DFT results

According to HSE06, a Rh interstitial defect (Rh_i) in monoclinic HfO2 in P2_1/c (charge +2, spin 1/2, about Ci symmetry, nucleus: Hf with 7 O at 2.04 to 2.24 Å, 7.03 Å from the atom with the most spin, mean of 2 alike) has a net spin on the atom (in its Voronoi cell) of 0.000 electrons.
At the DD-PBE0 on HSE06 geometries level, B on C's site next to Si on C's site in 4H-SiC in P63mc (4H polytype, charge 0, spin 1/2, on the quasi-cubic site of C and the quasi-cubic site of C, about C1 symmetry, nucleus: Si with 4 Si at 2.16 to 2.20 Å, part of the defect, 2.95 Å from the atom with the most spin) shows a net spin on the atom (in its Voronoi cell) of 0.176 electrons.